Zn24Ga23SbO24N24 (Cm) by DFT-r2SCAN => net magnetization 0.00 Bohr magnetons per atom
lanthanum cadmium selenide La2CdSe4 (Fd-3m) by r2SCAN+rVV10 => net magnetization 0.00 Bohr magnetons per atom
cubic Y2O3 by DFT-HSE06 => net magnetization 0.00 Bohr magnetons per atom
Ta3Te4S2 (C2/m) by r2SCAN+D4 => net magnetization 0.00 Bohr magnetons per atom
Zn-Al compound ZnAl4 (R-3m) by DFT-r2SCAN => net magnetization 0.00 Bohr magnetons per atom
indium tungsten oxide In2WO6 (P321) by DFT-r2SCAN => net magnetization 0.00 Bohr magnetons per atom
La5Sb3 (P63/mcm) by DFT-r2SCAN (remark: the magnetic order is undecided) => net magnetization 0.22 Bohr magnetons per atom
Y-Cu-Al compound Y2Cu3Al5 (Ibam) by DFT-r2SCAN => net magnetization 0.00 Bohr magnetons per atom
Pt7Au (Fm-3m) by DFT-r2SCAN => net magnetization 0.00 Bohr magnetons per atom
Li4OBr2 (I4/mmm) by r2SCAN+D4 => net magnetization 0.00 Bohr magnetons per atom
Ti5Ir (Cmmm) by DFT-PBEsol => net magnetization 0.00 Bohr magnetons per atom
calcium iron chromium oxide Ca4Fe3CrO10 (P2_1/c) by r2SCAN+U => net magnetization 0.00 Bohr magnetons per atom
Ba24FeZr5O36 (P1) by DFT-r2SCAN (remark: the magnetic order is undecided) => net magnetization 0.06 Bohr magnetons per atom
scandium zinc telluride Sc6ZnTe2 (P-62m) by DFT-r2SCAN => net magnetization 0.00 Bohr magnetons per atom
natisite-type Li2TiSiO5 by DFT-r2SCAN => net magnetization 0.00 Bohr magnetons per atom
kyawthuite (BiSbO4) (C2/c) by DFT-r2SCAN => net magnetization 0.00 Bohr magnetons per atom